wurtzite beryllium selenide [P6_3mc] by r2SCAN meta-GGA → formation energy -0.9 eV/atom
Fe8Al3 [R-3m] by r2SCAN, with independent particles → film's extinction coefficient k at 193 nm 1.62, film's refractive index n at 193 nm 1.76, thickness for an optical density of 3 at 193 nm 66 nm